First-principles data

| Formula | Case | Functional | Remark | Result |
|---|---|---|---|---|
| a-Ga-Zn-O (cation ratio Ga:Zn = 1:1) | O atom (bonded to 3 Ga at 1.83 to 2.11 Å), quenched structure 7, no defects | LAK on r2SCAN geometries | such values missed their lab check; a learned potential made the glass | ¹⁷O NMR quadrupolar coupling parameter C_Q 5.00 MHz |
| a-In-Ga-O (cation ratio In:Ga = 1:2) | O atom (bonded to 1 In and 2 Ga; 3.50 Å from the defect) at an O vacancy (charge +2; the missing O was bonded to 3 Ga; nearest metals Ga at 2.1 Å, Ga at 2.4 Å, Ga at 2.5 Å, In at 3.2 Å and Ga at 3.3 Å) | LAK on r2SCAN geometries | such values missed their lab check; a learned potential made the glass | ¹⁷O NMR quadrupolar coupling parameter C_Q 6.13 MHz |
| amorphous In-Ga oxide (In:Ga = 1:5) | O atom (bonded to 1 In and 2 Ga; 2.66 Å from the defect) at an O vacancy (charge 0; the missing O was bonded to 3 Ga; nearest metals Ga at 1.5 Å, Ga at 1.7 Å, Ga at 1.9 Å, Ga at 3.6 Å and Ga at 3.6 Å) | LAK on r2SCAN geometries | such values missed their lab check; a learned potential made the glass | ¹⁷O NMR quadrupolar coupling parameter C_Q -5.71 MHz |
| a-Ga-Zn-O (cation ratio Ga:Zn = 2:1) | O atom (bonded to 2 Ga; 2.93 Å from the defect) at an O vacancy (charge 0; the missing O was bonded to 3 Ga; nearest metals Ga at 1.4 Å, Ga at 1.6 Å, Ga at 2.0 Å, Zn at 3.4 Å and Ga at 3.5 Å) | HSE06 on r2SCAN geometries | such values missed their lab check; a learned potential made the glass | ¹⁷O NMR quadrupolar coupling parameter C_Q -6.30 MHz |
| amorphous oxide with a metal composition of In:Ga:Zn = 2:3:1 | O atom (bonded to 1 In, 1 Ga and 1 Zn; 3.84 Å from the defect) at interstitial H (charge -1; as H on metal; nearest metals Ga at 1.7 Å, In at 2.2 Å, Ga at 2.8 Å, Zn at 2.9 Å and In at 3.0 Å) | HSE06 on r2SCAN geometries | such values missed their lab check; a learned potential made the glass; usually not the lowest form at this charge; includes a lasting rearrangement of the glass | ¹⁷O NMR quadrupolar coupling parameter C_Q 4.71 MHz |
| a-Ga-Zn-O (cation ratio Ga:Zn = 1:2) | O atom (bonded to 1 Ga and 2 Zn; 2.02 Å from the defect) at interstitial H (charge -1; as a hydroxyl; nearest metals Zn at 2.4 Å, Zn at 2.5 Å, Ga at 2.6 Å, Zn at 2.7 Å and Ga at 3.2 Å) | HSE06 on r2SCAN geometries | such values missed their lab check; a learned potential made the glass; the structure isn't a minimum in HSE06; metals trap two of the electrons, and in HSE06 such forms are almost never as stable as charge +1; includes a lasting rearrangement of the glass | ¹⁷O NMR quadrupolar coupling parameter C_Q -4.35 MHz |
| amorphous oxide with a metal composition of In:Ga:Zn = 5:1:6 | O atom (bonded to 3 In and 1 Zn; 3.60 Å from the defect) at an O vacancy holding one H (charge +1; as H on metal; the missing O was bonded to 2 In and 2 Zn; nearest metals In at 1.8 Å, In at 2.1 Å, Zn at 2.4 Å, Zn at 2.7 Å and Zn at 2.9 Å) | r²SCAN | such values missed their lab check; a learned potential made the glass; includes a lasting rearrangement of the glass | ¹⁷O NMR quadrupolar coupling parameter C_Q -1.97 MHz; quadrupolar asymmetry 0.74 |
| a-Ga-Zn-O (cation ratio Ga:Zn = 5:1) | O atom (bonded to 3 Ga; 3.79 Å from the defect) at interstitial H (charge -1; as a hydroxyl; nearest metals Zn at 2.3 Å, Ga at 2.3 Å, Ga at 2.4 Å, Ga at 2.7 Å and Ga at 3.0 Å) | LAK on r2SCAN geometries | such values missed their lab check; a learned potential made the glass; metals trap two of the electrons; includes a lasting rearrangement of the glass | ¹⁷O NMR quadrupolar coupling parameter C_Q 3.84 MHz |
| amorphous oxide with a metal composition of In:Ga:Zn = 1:4:1 | O atom (bonded to 2 In and 1 Ga; 2.92 Å from the defect) at an O vacancy holding one H (charge +1; as H on metal; the missing O was bonded to 1 In and 2 Ga; nearest metals Ga at 2.0 Å, In at 2.1 Å, Ga at 2.2 Å, Ga at 3.1 Å and In at 3.6 Å) | HSE06 on r2SCAN geometries | such values missed their lab check; a learned potential made the glass | ¹⁷O NMR quadrupolar coupling parameter C_Q 4.84 MHz |
| amorphous InGaZnO4 (cooled at 3 K/ps) | O atom (bonded to 2 In and 1 Ga at 1.81 to 2.20 Å), defect-free, quenched sample 6 | r2SCAN with semicore states | such values missed their lab check; a learned potential made the glass | ¹⁷O NMR quadrupolar coupling parameter C_Q 5.47 MHz |
| a-In-Ga-O (cation ratio In:Ga = 2:1) | O atom (bonded to 1 In and 2 Ga; 2.91 Å from the defect) at an O vacancy (charge 0; the missing O was bonded to 2 In and 2 Ga; nearest metals Ga at 1.6 Å, In at 2.1 Å, Ga at 2.2 Å, In at 2.4 Å and Ga at 3.4 Å) | HSE06 on r2SCAN geometries | such values missed their lab check; a learned potential made the glass; the structure isn't a minimum in HSE06 | ¹⁷O NMR quadrupolar coupling parameter C_Q 6.50 MHz |
| a-In-Ga-O (cation ratio In:Ga = 1:1) | O atom (bonded to 1 In and 2 Ga; 3.83 Å from the defect) at an O vacancy (charge +2; the missing O was bonded to 1 In and 3 Ga; nearest metals Ga at 2.2 Å, Ga at 2.3 Å, Ga at 2.3 Å, In at 2.7 Å and Ga at 3.0 Å) | r²SCAN | such values missed their lab check; a learned potential made the glass; the sign means little, as η is near 1 | ¹⁷O NMR quadrupolar coupling parameter C_Q 4.78 MHz; quadrupolar asymmetry 0.90 |
| amorphous oxide with a metal composition of In:Ga:Zn = 3:2:1 | O atom (neighbours Ga at 1.95 Å (which has 3 O), In at 2.14 Å (5 O), In at 2.15 Å (6 O), In at 2.36 Å (6 O); 3.03 Å from the defect) at an O vacancy holding one H (charge +1; as H on metal; the missing O was bonded to 1 In, 1 Ga and 2 Zn; nearest metals Ga at 1.9 Å, Zn at 2.3 Å, In at 2.5 Å, Zn at 2.6 Å and Ga at 3.2 Å) | r²SCAN | such values missed their lab check; a learned potential made the glass; includes a lasting rearrangement of the glass; the sign means little, as η is near 1 | ¹⁷O NMR quadrupolar coupling parameter C_Q 2.33 MHz; quadrupolar asymmetry 0.99 |
| a-In-Zn-O (cation ratio In:Zn = 2:1) | O atom (bonded to 3 In and 1 Zn; to 1 In and 2 Zn without the defect; 2.68 Å from the defect) at an O vacancy with one H 3.7 Å away (charge -1; as H on metal; the missing O was bonded to 1 In and 2 Zn; the metals nearest to the vacant site are Zn at 1.7 Å, In at 1.8 Å, Zn at 1.8 Å, Zn at 3.0 Å and In at 3.4 Å) | r²SCAN | such values missed their lab check; a learned potential made the glass; it may ionize in a larger cell; metals trap two of the electrons, and in HSE06 such forms are almost never as stable as charge +1; the sign means little, as η is near 1 | ¹⁷O NMR quadrupolar coupling parameter C_Q 1.98 MHz; quadrupolar asymmetry 0.93 |
| a-In-Zn-O (cation ratio In:Zn = 1:3) | O atom (bonded to 1 In and 3 Zn at 1.94 to 2.20 Å), quenched structure 5, no defects | r2SCAN with semicore states | such values missed their lab check; a learned potential made the glass | ¹⁷O NMR quadrupolar coupling parameter C_Q 2.44 MHz |
| amorphous Ga2O3 | O atom (bonded to 3 Ga at 1.89 to 2.07 Å), quenched structure 6, no defects | LAK on r2SCAN geometries | such values missed their lab check; a learned potential made the glass | ¹⁷O NMR quadrupolar coupling parameter C_Q 4.19 MHz |
| amorphous oxide with a metal composition of In:Ga:Zn = 1:2:1 | O atom (bonded to 1 In, 1 Ga and 1 Zn; 2.44 Å from the defect) at interstitial H (charge -1; as H on metal; nearest metals Ga at 1.6 Å, Ga at 1.8 Å, Ga at 2.8 Å, In at 3.0 Å and Ga at 3.2 Å) | r²SCAN | such values missed their lab check; a learned potential made the glass; usually not the lowest form at this charge | ¹⁷O NMR quadrupolar coupling parameter C_Q 5.68 MHz; quadrupolar asymmetry 0.41 |
| a-Ga-Zn-O (cation ratio Ga:Zn = 1:5) | O atom (bonded to 1 Ga and 3 Zn; 3.49 Å from the defect) at an O vacancy holding one H (charge -1; as H on metal; the missing O was bonded to 4 Zn; nearest metals Zn at 1.6 Å, Zn at 1.7 Å, Zn at 1.7 Å, Zn at 2.2 Å and Zn at 3.5 Å) | HSE06 on r2SCAN geometries | such values missed their lab check; a learned potential made the glass; metals trap two of the electrons, and in HSE06 such forms are almost never as stable as charge +1 | ¹⁷O NMR quadrupolar coupling parameter C_Q -2.99 MHz |